According to mBEEF, CsRbAg6Te4 (space group C2/m) (+0.8% uniaxial strain along [001]) has a calculated VBM–CBM gap of 2.39 eV.

According to r2SCAN, Ga2BP2As (space group I-4m2) has a calculated VBM–CBM gap of 0.69 eV.

At the HSEsol level, MnAgIn<sub>2</sub>Te<sub>4</sub> (space group I-42m) shows a net spin moment of 0.51 μB per atom.

According to PET-MAD-S 1.6 (machine-learned potential), MgZrHg (space group P4/nmm) (on the lattice of MgZrZn) (remark: doubtful: it relaxed to a cell whose proportions differ from the given one's by over 8%) has a VRH shear modulus G of 26.39 GPa, a Young's modulus E in the Hill approximation of 72.66 GPa, an elastic tensor component C<sub>11</sub> of 126.9 GPa, an elastic tensor component C<sub>12</sub> of 69.15 GPa, an elastic tensor component C<sub>13</sub> of 97.66 GPa and an elastic tensor component C<sub>33</sub> of 105.2 GPa.